r²SCAN+rVV10 run on adsorbate-free cubic-phase TaN(100) with structural distortion, N atom (bonded to 2 C and Zr, and to Ta of the surface; N-C 1.47 to 1.48 Å, N-Zr 2.33 Å, N-surface Ta 2.33 Å; one of 2 alike) of intact adsorbed Zr(NEtMe)4, coverage 0.65 × 10¹⁴ cm⁻² (remark: the thin slab distorts; the surface is metastable, as it has a lower form) finished: height above the topmost non-hydrogen atom of the adsorbate-free surface = 1.8 Å
r²SCAN+rVV10 run on clean (-111)-oriented monoclinic ZrO2 surface, F atom (bonded to W; F-W 1.85 Å) of intact adsorbed WF6, coverage 0.75 × 10¹⁴ cm⁻² (remark: at best metastable, as a reacted form is lower) finished: height above the topmost non-hydrogen atom of the adsorbate-free surface = 3.0 Å
r²SCAN+rVV10 run on bare Si(100), with buckled dimers (p(2×2)), O atom (bonded to Mo, and to Si of the surface; O-Mo 1.83 Å, O-surface Si 1.74 Å) of intact adsorbed MoO2Cl2, coverage 0.85 per nm² (remark: at best metastable, as a reacted form is lower) finished: height above the topmost non-hydrogen atom of the adsorbate-free surface = 0.9 Å
r²SCAN+rVV10 run on bare, unpassivated (110) InAs, Cl atom (in Cl3Hf; bonded to Hf; Cl-Hf 2.33 Å; one of 2 alike) of the adsorbed product of the step HfCl4 → HfCl3* + Cl*, coverage 0.64 × 10¹⁴ cm⁻² (remark: the product may have lower forms) finished: height above the topmost non-hydrogen atom of the adsorbate-free surface = 1.6 Å